Simulation summary

| compound | symmetry | theory | 400–700 nm absorption cross section per volume of a sphere in water in the small-particle limit [μm²/μm³] | 700–1350 nm absorption cross section per volume of a sphere in water in the small-particle limit [μm²/μm³] |
|---|---|---|---|---|
| orthorhombic ScTi$_{5}$Fe$_{6}$ | Immm | r²SCAN | 6.9 | 2.3 |
| LaMgNiIn3 | Pmma | r²SCAN | 13 | 2.7 |
| body-centered cubic elemental rubidium | - | r²SCAN | 36 | 66 |
| orthorhombic Ba$_{2}$RhCu | Amm2 | r²SCAN | 18 | 6.6 |
| tetragonal CoPd$_{4}$Cu | P4/mmm | r²SCAN | 17 | 3.2 |
| orthorhombic YZn$_{2}$Ge$_{2}$ | Cmcm | r²SCAN | 12 | 5.5 |
| monoclinic FeNbTe$_{2}$ | P2$_{1}$/c | r2SCAN+rVV10 | 11 | 4.4 |
| AuSb | P63/mmc | r²SCAN | 17 | 3.3 |
| tetragonal La$_{4}$MgGa$_{3}$ | P4/mmm | r²SCAN | 15 | 4.1 |
| YFe2Co2 | I4/mmm | r²SCAN | 14 | 5.2 |
| BaRu2C2 | Fddd | r²SCAN | 12 | 4.5 |
| cubic YMgPdIn | F$\bar{4}$3m | r²SCAN | 22 | 6.2 |
| cubic Sc$_{2}$Rh$_{2}$O$_{7}$ | Fd$\bar{3}$m | r²SCAN | 1.8 | 6.6 |
| triclinic CdBiSb | P1 | r2SCAN+rVV10 | 9.8 | 2.5 |
| SrPdPtIn5 | Imm2 | r²SCAN | 18 | 3.5 |
| tetragonal Hf$_{5}$ZnIn$_{4}$ | P4/mmm | r²SCAN | 14 | 7.0 |
| monoclinic ordered Li$_{3}$Mg$_{1.5}$Zn$_{0.5}$ | P2$_{1}$/m | r²SCAN | 22 | 3.5 |
| AgZn4Ga5 | C2/m | r²SCAN | 5.5 | 1.7 |
| YCu9In2 | R-3m | r²SCAN | 18 | 3.4 |
| cubic La$_{12}$Ru$_{6}$Bi | Im$\bar{3}$ | r²SCAN | 14 | 4.2 |
| CaMgAu2 | R-3m | r²SCAN | 32 | 5.4 |
| trigonal MgTi$_{8}$S$_{16}$ | P$\bar{3}$m1 | r2SCAN+rVV10 | 15 | 3.9 |
| cubic BaZn$_{13}$ | Fm$\bar{3}$c | r²SCAN | 8.1 | 2.7 |
| cubic MoCr$_{4}$Ga | F$\bar{4}$3m | r²SCAN | 8.2 | 2.1 |